Calculated properties

crystal, system, method, remark, result
amorphous InGaZnO_x (In/Ga/Zn molar ratio 1/3/2), "In atom (neighbours O at 2.04, 2.07, 2.09 and 2.14 Å; nearest metal Zn at 3.29 Å; 2.37 Å from the defect) at an O vacancy (charge +1; the missing O was bonded to 2 In, 1 Ga and 1 Zn; nearest metals In at 2.1 Å, Zn at 2.2 Å, In at 2.4 Å, Ga at 3.0 Å and Zn at 3.1 Å)", HSE06 on r2SCAN geometries, a learned potential made the glass; this form is never the stable one in HSE06, s-projected atomic spin population (PAW sphere) 0.005 electrons; α minus β p-electron population in the atom's PAW sphere 0.004 electrons; d-orbital spin population in the atom's PAW sphere 0.003 electrons
amorphous InGaZnO4 (cooled at 3 K/ps), "H atom (neighbours Zn at 1.65 Å (which has 3 O), Zn at 1.95 Å (5 O); nearest O at 2.69 and 2.78 Å) at an O vacancy holding one H (charge 0; as H on metal; the missing O was bonded to 1 In, 1 Ga and 1 Zn; nearest metals Ga at 2.0 Å, In at 2.0 Å, Zn at 2.1 Å, Zn at 2.8 Å and Ga at 3.0 Å)", LAK on r2SCAN geometries, a learned potential made the glass; it may ionize in a larger cell; this form is never the stable one in HSE06, s-projected atomic spin population (PAW sphere) 0.037 electrons
amorphous InGaZnO_x (In/Ga/Zn molar ratio 1/2/1), "In atom (neighbours O at 2.10, 2.12, 2.15, 2.17, 2.20 and 2.37 Å; nearest metal Zn at 2.89 Å; 5.36 Å from the defect) at an O vacancy holding one H (charge 0; as H on metal; the missing O was bonded to 2 In and 1 Ga; nearest metals Zn at 1.7 Å, Ga at 1.9 Å, In at 2.4 Å, In at 2.5 Å and In at 3.8 Å)", DFT (r2SCAN), a learned potential made the glass; it may ionize in a larger cell; this form is never the stable one in HSE06, s-projected atomic spin population (PAW sphere) 0.006 electrons; α minus β p-electron population in the atom's PAW sphere 0.003 electrons; d-orbital spin population in the atom's PAW sphere 0.001 electrons
glassy Ga₂O₃, "Ga atom (neighbours O at 1.85, 1.88, 1.89, 1.92 and 2.22 Å; nearest metal Ga at 2.80 Å; 4.99 Å from the defect) at an O vacancy (charge +1; the missing O was bonded to 3 Ga; nearest metals Ga at 1.6 Å, Ga at 2.8 Å, Ga at 2.9 Å, Ga at 3.2 Å and Ga at 3.3 Å)", HSE06 on r2SCAN geometries, a learned potential made the glass; this form is never the stable one in HSE06, s-projected atomic spin population (PAW sphere) 0.004 electrons; α minus β p-electron population in the atom's PAW sphere 0.003 electrons; d-orbital spin population in the atom's PAW sphere 0.001 electrons
amorphous InGaO_x (In/Ga = 1/5), "In atom (neighbours O at 2.09, 2.12, 2.18, 2.23 and 2.28 Å; nearest metal Ga at 3.13 Å; 6.49 Å from the defect) at an O vacancy holding one H (charge 0; as H on metal; the missing O was bonded to 3 Ga; nearest metals Ga at 1.7 Å, Ga at 1.8 Å, Ga at 2.2 Å, Ga at 3.4 Å and Ga at 3.5 Å)", HSE06 on r2SCAN geometries, a learned potential made the glass; it may ionize in a larger cell; this form is never the stable one in HSE06, s-projected atomic spin population (PAW sphere) 0.006 electrons; α minus β p-electron population in the atom's PAW sphere 0.001 electrons; d-orbital spin population in the atom's PAW sphere 0.000 electrons
amorphous InGaO_x (In/Ga = 1/2), "H atom (neighbours Ga at 1.58 Å (which has 3 O), In at 2.20 Å (5 O); nearest O at 2.69 and 2.73 Å) at an O vacancy holding one H (charge 0; as H on metal; the missing O was bonded to 2 In and 1 Ga; nearest metals Ga at 1.6 Å, In at 2.2 Å, In at 2.7 Å, Ga at 3.1 Å and Ga at 3.4 Å)", HSE06 on r2SCAN geometries, a learned potential made the glass; this form is never the stable one in HSE06, s-projected atomic spin population (PAW sphere) 0.007 electrons
amorphous InGaO_x (In/Ga = 2/1), "Ga atom (neighbours O at 1.84, 1.86, 1.88 and 2.19 Å; H at 2.05 Å; nearest metal Ga at 2.88 Å; 1.93 Å from the defect) at an O vacancy holding one H (charge 0; as H on metal; the missing O was bonded to 2 In and 2 Ga; nearest metals Ga at 1.9 Å, Ga at 2.1 Å, In at 2.2 Å, In at 2.6 Å and Ga at 3.4 Å)", LAK on r2SCAN geometries, a learned potential made the glass; it may ionize in a larger cell; this form is never the stable one in HSE06, s-projected atomic spin population (PAW sphere) 0.016 electrons; α minus β p-electron population in the atom's PAW sphere 0.020 electrons; d-orbital spin population in the atom's PAW sphere 0.010 electrons
amorphous InGaZnO_x (In/Ga/Zn molar ratio 4/2/3), "In atom (neighbours O at 2.10, 2.12, 2.19, 2.22 and 2.26 Å; H at 2.01 Å; nearest metal Zn at 3.03 Å; 2.01 Å from the defect) at interstitial H (charge 0; as H on metal; nearest metals In at 2.0 Å, In at 2.2 Å, Ga at 2.3 Å, In at 2.5 Å and In at 3.3 Å)", HSE06 on r2SCAN geometries, a learned potential made the glass; this form is never the stable one in HSE06, s-projected atomic spin population (PAW sphere) 0.000 electrons; α minus β p-electron population in the atom's PAW sphere 0.016 electrons; d-orbital spin population in the atom's PAW sphere 0.016 electrons
amorphous Ga-Zn oxide (Ga:Zn = 1:5), "Zn atom (neighbours O at 1.95, 2.00 and 2.03 Å; nearest metal Zn at 2.76 Å; 1.91 Å from the defect) with the most spin in its sphere at an O vacancy (charge +1; the missing O was bonded to 4 Zn; nearest metals Zn at 1.8 Å, Zn at 1.9 Å, Zn at 2.4 Å, Zn at 3.0 Å and Zn at 3.1 Å)", DFT (r2SCAN), a learned potential made the glass; this form is never the stable one in HSE06, s-projected atomic spin population (PAW sphere) 0.070 electrons; α minus β p-electron population in the atom's PAW sphere 0.057 electrons; d-orbital spin population in the atom's PAW sphere 0.002 electrons
amorphous InGaZnO_x (In/Ga/Zn molar ratio 1/1/4), "Ga atom (neighbours O at 1.81, 1.82 and 1.93 Å; nearest metal Zn at 2.96 Å; 1.62 Å from the defect) with the most spin in its sphere at an O vacancy (charge +1; the missing O was bonded to 2 Ga and 1 Zn; nearest metals Ga at 1.6 Å, Zn at 1.8 Å, Ga at 2.0 Å, Ga at 3.3 Å and Ga at 3.4 Å)", HSE06 on r2SCAN geometries, a learned potential made the glass; it may ionize in a larger cell; this form is never the stable one in HSE06, s-projected atomic spin population (PAW sphere) 0.078 electrons; α minus β p-electron population in the atom's PAW sphere 0.086 electrons; d-orbital spin population in the atom's PAW sphere 0.016 electrons
amorphous InZnO_x (In/Zn = 1/5), "Zn atom (neighbours O at 1.95, 2.01, 2.04 and 2.05 Å; nearest metal Zn at 2.78 Å; 2.26 Å from the defect) at an O vacancy holding one H (charge 0; as H on metal; the missing O was bonded to 1 In and 2 Zn; nearest metals In at 1.7 Å, Zn at 2.2 Å, Zn at 2.5 Å, Zn at 2.6 Å and Zn at 3.1 Å)", LAK on r2SCAN geometries, a learned potential made the glass; this form is never the stable one in HSE06, s-projected atomic spin population (PAW sphere) -0.001 electrons; α minus β p-electron population in the atom's PAW sphere -0.001 electrons; d-orbital spin population in the atom's PAW sphere 0.002 electrons
amorphous GaZnO_x (Ga/Zn = 1/1), "O atom (neighbours Ga at 1.84 Å (which has 4 O), Zn at 1.86 Å (3 O), Zn at 1.87 Å (4 O); 2.8 Å from the defect) at interstitial H (charge 0; as H on metal; nearest metals Zn at 1.8 Å, Zn at 1.9 Å, Zn at 3.0 Å, Ga at 3.2 Å and Zn at 3.3 Å)", DFT (r2SCAN), a learned potential made the glass; the structure isn't a minimum in HSE06; this form is never the stable one in HSE06, s-projected atomic spin population (PAW sphere) 0.002 electrons; α minus β p-electron population in the atom's PAW sphere 0.085 electrons